DFT results

crystal & space group & method & single-crystal elastic constant C44 [GPa] \\
\hline
KSe₄TaTl₂ & No. 121 & PBEsol & 1.86 \\